{"formula": "eta-AuSn4 (001)", "sg": "#68", "case": "13.0 Å thick film", "xc": "r2SCAN+rVV10", "remark": "doubtful: it includes the strain energy of another functional's geometry", "surface energy γ [J/m2]": 0.66}